Sn3Pb2S8 [C2/m, No. 12] by r²SCAN+SOC -> SOC-corrected r2SCAN band gap 0.74 eV
AgK3O2 [Ibam, No. 72] by r²SCAN+SOC -> SOC-corrected r2SCAN band gap 2.23 eV
thallium(I) tungstate (Tl2WO4) [P-3m1, No. 164] by r²SCAN+SOC -> SOC-corrected r2SCAN band gap 3.37 eV
ReScBaO6 [P312, No. 149] by r²SCAN+SOC -> SOC-corrected r2SCAN band gap 2.54 eV
BiAs3S6 [P2_1/m, No. 11] by r²SCAN+SOC -> SOC-corrected r2SCAN band gap 0.90 eV
UCa2SrS6 [R3, No. 146] by r²SCAN+SOC -> SOC-corrected r2SCAN band gap 1.12 eV
BiYCaSe4 [P2/m, No. 10] by r²SCAN+SOC -> SOC-corrected r2SCAN band gap 1.27 eV
ThCaSi2O7 [C2, No. 5] by r²SCAN+SOC -> SOC-corrected r2SCAN band gap 5.24 eV
lead(II) iodate (Pb(IO3)2) [Pbcn, No. 60] by r²SCAN+SOC -> SOC-corrected r2SCAN band gap 2.90 eV
Pa2K2O5F2 [I4/mmm, No. 139] by r²SCAN+SOC -> SOC-corrected r2SCAN band gap 2.53 eV
Na2Te2O7 [Imma, No. 74] by r²SCAN+SOC -> SOC-corrected r2SCAN band gap 1.62 eV
C12H24Al2F12N24Zn3 [R-3] by r²SCAN+SOC -> SOC-corrected r2SCAN band gap 4.59 eV
CdInBr2F [P21/m] by r²SCAN+SOC -> SOC-corrected r2SCAN band gap 2.69 eV
(C8H12N2)(C2H2O4) [P-1] by r²SCAN+SOC -> SOC-corrected r2SCAN band gap 3.24 eV
wülfingite (zinc(II) hydroxide) by r²SCAN+SOC -> SOC-corrected r2SCAN band gap 3.43 eV
UScBiO6 [P-31c, No. 163] by r²SCAN+SOC -> SOC-corrected r2SCAN band gap 1.58 eV
La10S19 [P4_2/n, No. 86] by r²SCAN+SOC -> SOC-corrected r2SCAN band gap 0.98 eV
ZnCu2GeTe2S2 [C2, No. 5] by r²SCAN+SOC -> SOC-corrected r2SCAN band gap 0.32 eV
SrRb2P2O7 [C2/c, No. 15] by r²SCAN+SOC -> SOC-corrected r2SCAN band gap 5.53 eV
trimagnesium diphosphide (Mg3P2) [P4_2/nmc, No. 137] by r²SCAN+SOC -> SOC-corrected r2SCAN band gap 1.81 eV [lab value: Mg3P2 (Ia-3): band gap 1.6 eV (approximate value)]
C21H15NO8 [P1, No. 1] by r²SCAN+SOC -> SOC-corrected r2SCAN band gap 2.94 eV
ordered MgI0.5Br1.5 [P-3m1, No. 164] by r²SCAN+SOC -> SOC-corrected r2SCAN band gap 4.70 eV
LiBaIrF6 [P312] by r²SCAN+SOC -> SOC-corrected r2SCAN band gap 2.70 eV
Rb4Ge3B6O17 [Cc] by r²SCAN+SOC -> SOC-corrected r2SCAN band gap 4.75 eV